Simulation summary

With PBE, we obtain for FFeO4S (space group No. 15) an E_form of -1.4 eV atom⁻¹.